Calculated properties

gallium(III) nitride (GaN), Be_Ga–Fᵢ center, charge -1, Cs symmetry, local vibrational mode: the 2nd highest of 7 | RPBE at r²SCAN's lattice (remark: may lie within the host's longitudinal optical band) | harmonic frequency ω 763 1/cm
O-vacancy–2H complex near the interface of an orthorhombic Hf₀.₅Zr₀.₅O₂(100) layer on amorphous Al₂O₃, 0.0 Å from interface 1 on the amorphous Al₂O₃ side | r²SCAN (remark: one site in one model; one charge is only metastable; the glass itself may hold the carrier; the same calculation in HSE06 missed its lab check) | (0/-1) charge transition level above the VBM of orthorhombic Hf₀.₅Zr₀.₅O₂ 4.49 eV | (0/-2) charge transition level above the VBM of orthorhombic Hf₀.₅Zr₀.₅O₂ 4.46 eV
hafnium monocarbide (HfC) [Fm3̄m], Cr in solid solution, chemical-potential range limited by precipitation of the pure elements or by vacancies forming spontaneously, without other compounds as competing phases | RPBE on r²SCAN geometries (remark: not checked against measurements) | equilibrium activation energy for diffusion by the interstitial mechanism, relative to its most stable site (Hf-rich limit) 5.60 eV | equilibrium activation energy for diffusion by the interstitial mechanism, relative to its most stable site (C-rich limit) 6.72 eV
Ru(101̄0) surface bearing a layer of atomic O, 10.1 O atoms per nm² | r²SCAN+rVV10 on rescaled rev-vdW-DF2 geometries (remark: the same calculation in rev-vdW-DF2 missed its lab check on pure metals) | per-O average adsorption energy relative to gaseous H₂O minus gaseous H₂, negative if exothermic -0.19 eV
yttrium interstitial in hydrogenated SiCN glass, 21 at.% hydrogen, q = +3, midgap Fermi level, mean over the most stable site in each supercell | r²SCAN+rVV10 on r²SCAN geometries (remark: not checked against measurements; the glass is a bond-switching model; the guest binds to a flaw of the glass in some cells; the glass settled further in some cells) | solution energy relative to bulk Y -0.62 eV | solution energy relative to a free Y atom -4.95 eV
surface step SiH₂Cl₂* → SiHCl₂* + H* on the Ni termination of δ-Ni₂Si(100) (cell axes b < a < c) covered beforehand with 2.9 CH₂CHCH₂ per nm², supercell area of 1.05 nm² | r²SCAN+rVV10//rev-vdW-DF2 (remark: the same calculation in rev-vdW-DF2 missed its lab check on clean surfaces' barriers; the layer rearranges into a higher form than its reference, and a lower one may exist) | Ea from the adsorbed reactant 0.05 eV | reverse activation barrier from the separately adsorbed products 0.04 eV | TS energy vs. gas-phase reactant -1.51 eV | ΔETS relative to the clean surface (gas-phase reference for both) 0.57 eV
beta-gallium(III) oxide, Mg_Ga–N_O center, charge +3, spin 1/2, on the O site with 3 Ga at a mean 1.91 Å and the Ga site with 6 O at a mean 2.00 Å, about C1 symmetry, nucleus: Mg with 5 O at 1.93 to 2.17 Å, part of the defect, 2.62 Å from the atom with the most spin | DD-PBE0 on HSE06 geometries (remark: the isotropic part lacks core polarization) | A_iso(²⁵Mg) 0.61 MHz | ²⁵Mg axial hyperfine parameter b (A∥ = a + 2b) 0.16 MHz
C* on Al-terminated D023-ZrAl₃(110), supercell area of 1.47 nm² | RPBE//rev-vdW-DF2 (remark: not checked against measurements; the surface itself rearranges; lies above a mixture of thinner and denser layers in rev-vdW-DF2) | E_form per adsorbate (mean, 4.1 nm⁻², reference states CH₄(g), H₂(g)) 2.58 eV | E_form per adsorbate (mean, 6.1 nm⁻², reference states CH₄(g), H₂(g)) 2.36 eV
HfO₂ (amorphous), one triplet O2 molecule, at one cell's bottleneck, in a ring of 4 Hf and 4 O atoms, centred 1.73 Å from the nearest atom of the undisturbed glass, closest contact O to O 2.17 Å | r²SCAN+rVV10 (remark: a learned potential made the glass; bonds of the glass change; the search can miss sites where the gas takes an electron or reacts; for the intact gas, which may also react with the glass; the gas is partly an ion, which semilocal DFT favours; some of the gas's spin passes to the glass; a lower path may be missing; the top is approximate, as no saddle converged) | hopping distance for the barrier crossing 1.9 Å | maximum net host-atom displacement Δr_max for the jump 0.3 Å | saddle-point energy of that single hop relative to its higher-energy endpoint (lower-precision settings) 0.22 eV | hopping barrier for that one jump from its deeper minimum, using coarser settings 1.16 eV
amorphous In-Ga oxide (In:Ga = 1:5), O atom (bonded to 2 In and 2 Ga; 3.88 Å from the defect) at interstitial H (charge +1; as a hydroxyl; nearest metals Ga at 2.3 Å, Ga at 2.6 Å, Ga at 2.8 Å, Ga at 2.8 Å and Ga at 2.8 Å) | r²SCAN (remark: not checked against measurements; a learned potential made the glass; without the cell's charged background, about 0.2 eV higher per unit of positive charge; with the core hole its sign may differ) | initial-state contribution to the O 1s binding energy shift from the average over O atoms in the defect-free film 0.75 eV | O 1s binding energy shift without final-state effects, relative to the same atom in the absence of the defect 0.19 eV
unsupported 6-cation-layer ZrO₂ (1̄11) slab cleaved from the monoclinic P21/c phase, adsorbate-free, 2 Nd substituted for Zr and 1 O removed per 44 Å² cell, Nd one cation layer below the outermost | r²SCAN+rVV10 (remark: not checked against measurements; includes a move of the O vacancy to the surface) | Nd doping energy relative to hexagonal Nd₂O₃ as reactant and monoclinic ZrO₂ as product 0.316 eV per Nd | change in vacuum-level offset upon doping (face nearer the dopants minus far face) -0.16 eV
Cr segregated at the Σ5 (310)[001] symmetric tilt grain boundary in fcc Rh, Γ = 1/0.91 atoms/nm² | GGA-PBEsol (remark: only its sign in r2SCAN was checked against measurements) | free-surface minus interface segregation energy per solute atom (Rice-Wang, negative = embrittling), with the most stable site on either fracture surface -0.13 eV
gaseous Si(O)Me2, name: dimethyloxosilicon | G0W0@ωB97X-D3(BJ)//ωB97X-D3(BJ) | electron binding energy of occupied level 1, numbered downward from the highest with degenerate levels taken together 10.1 eV | electron binding energy of occupied level 2, numbered downward from the highest with degenerate levels taken together 10.9 eV | electron binding energy of occupied level 3, numbered downward from the highest with degenerate levels taken together 11.9 eV | electron binding energy of occupied level 4, numbered downward from the highest with degenerate levels taken together 12.6 eV | electron binding energy of occupied level 5, numbered downward from the highest with degenerate levels taken together 14.9 eV | electron binding energy of occupied level 6, numbered downward from the highest with degenerate levels taken together 15.3 eV
polar orthorhombic (Pca21) Hf0.5Zr0.5O2 with Mg on 3.12% of the cation sites and Ta on 6.25% of the cation sites, stress-free, one quasi-random Zr15Hf14Ta2MgO64 cell | GGA-PBEsol (remark: not checked against measurements) | a-axis length 5.235 Å | lattice constant b 5.020 Å | lattice constant c 5.047 Å
amorphous SrTiO3, reaction Sr-O + H2 → Sr-H + H-O of one molecule with one Sr-O bond, at one 2.55 Å bond picked for a low transition state, with the attacked Sr bonded to 8 O, and the leaving O to 2 Ti and 2 Sr at angles of 99°, 118° and 155° to the bond | r²SCAN+rVV10 (remark: this method missed its lab check on reaction energies; a learned potential made the glass; other bonds change too; the search is unsure in glasses with a metal; reducing the cations instead may be far more favourable; the attacked bond doesn't fully break) | reaction energy relative to the gas-phase molecule and the pristine glass (negative = exothermic) 0.26 eV
reaction Cu(dmap)2* → Cu(CH3N(CH3)CH2C(CH3)O)(dmap)* + H* on Al/Cu-terminated η2-CuAl(001) (axes b < c < a), dmap: 1-dimethylamino-2-propoxide | harmonic transition-state theory on rev-vdW-DF2 (remark: this method missed its lab check on barriers; it probably has a faster way to split) | base-10 logarithm of the forward reaction rate constant in s⁻¹ at 200 °C -3.3 | base-10 logarithm of the forward reaction rate constant in s⁻¹ at 300 °C -0.2 | base-10 logarithm of the forward reaction rate constant in s⁻¹ at 400 °C 2.0 | lg(k_rev/s⁻¹) at 300 °C, site-normalised, unit coverages 4.4 | reactive sticking coefficient at 300 °C (log10) 0.0